DFT results

1. rhombohedral Ti6Al4N3 (R-3m): r²SCAN modulus of elasticity in shear 105 GPa, Young's modulus E 258 GPa
2. cubic Ni12Zn4N3 (Im-3m): r²SCAN modulus of elasticity in shear 70 GPa, Young's modulus E 190 GPa
3. cubic FrPaO3 (Pm-3m), (211) face: r2SCAN+rVV10 E_surf 1.03 J m⁻²
4. hexagonal Na3CoAu2Sn3 (P-62m): r2SCAN+rVV10 E_form -0.20 eV atom⁻¹
5. Fe4Pd5B (P1): r²SCAN ρ 9.59 g/cm³, E_hull (compound itself excluded from the hull) 145 meV per atom, cohesive energy (E_coh) 4.57 eV atom⁻¹, Fermi-level density of states 0.58 per eV per atom
6. trigonal Nd2HfN3 (P-3m1): r²SCAN modulus of elasticity in shear 122 GPa, Young's modulus E 300 GPa
7. tetragonal CsCu6P2 (I4/mmm): r²SCAN ρ 5.93 g/cm³, E_hull (compound itself excluded from the hull) 31 meV per atom, cohesive energy (E_coh) 3.59 eV atom⁻¹, Fermi-level density of states 0.26 per eV per atom
8. trigonal Zr5Cd2PbB8 (P3m1), (0001) face: r²SCAN E_surf 0.37 J m⁻²
9. Ca2Fe2O5 (Pbam): r2SCAN+U (remark: with most of the surface rearranged) weighted surface energy of the Wulff shape 1.12 J m⁻², Wulff shape flatness 1.05, elongation of the crystal's equilibrium form 1, formation energy E_f of 5 nm NPs -2.305 eV atom⁻¹
10. rhombohedral TlIn5Hf2(BO3)8 (R-3): DD-r2SCANH with spin-orbit coupling offset of the lowest direct gap above the band gap computed with DD-r²SCANH 0.24 eV
11. rhombohedral NiGeO3 (R-3), (0001) face, slab: large: the study of adsorption in HSE06 (starting from r2SCAN's structures) energy of adsorption of CO from the Heyd–Scuseria–Ernzerhof (HSE06) functional -0.36 eV
12. tetragonal CsIr4Al3Ge (P4/nmm): r2SCAN+rVV10 ρ 10.94 g/cm³, E_hull (compound itself excluded from the hull) 11 meV per atom, cohesive energy (E_coh) 5.93 eV atom⁻¹, Fermi-level density of states 0.21 per eV per atom